DFT results

At the optB88-vdW//rev-vdW-DF2 level, (CH3)3CNH2(ads) on Cl-precovered Mo(110) with an Cl areal density of 8.0 × 10^14 cm⁻² (1.12 nm² of surface per periodic cell) (remark: the same calculation in rev-vdW-DF2 missed its lab check on clean surfaces; the layer rearranges into a higher form than its reference, and a lower one may exist) shows an adsorption energy E_ads (negative = bound) of -0.49 eV and an adsorption energy relative to that on the clean surface (positive = destabilized) of 0.91 eV. According to r2SCAN+rVV10//rev-vdW-DF2, NH3 on the Ir(211) surface at a hexafluoroacetylacetonate precoverage of 1.6 nm⁻² (1.82 nm² cell, hfac: hexafluoroacetylacetonate) (remark: the same calculation in rev-vdW-DF2 missed its lab check on clean surfaces) has an adsorption energy E_ads (negative = bound) of -1.97 eV. According to rev-vdW-DF2, Ru(Me-amd)2(CO)2 adsorbed on Ru(0001) precovered with 5.0 CH3 per nm² (1.59 nm² cell, Me-amd: N,N'-dimethylacetamidinate) (remark: this method missed its lab check on clean surfaces) has an adsorption energy E_ads (negative = bound) of -2.15 eV. According to ωB97M-V//r2SCAN+rVV10, SiMe3(NMe2) adsorbed on GaN(10-10), with one OH on each top Ga and one H on each top N (non-dissociative adsorption, θ = 1.01 nm⁻²) (remark: not checked against measurements) has an adsorption energy (negative if bound) of -0.80 eV.